DFT results

Within r2SCAN+rVV10, the trigonal Rb2RaO2(0001) surface (P-3m1, trigonal) is found to have a VBM depth below vacuum of 1.6 eV.

Si in Ge(001) at −3% strain under Bi at Δμ = −0.52 eV was studied in r2SCAN, where its surface energy per unit area equals 0.922 J m-2, its average surface stress equals -0.793 N/m, its distance to the nearest phase transition equals 0.13 eV and its segregation energy ΔE_seg equals 0.0970 eV.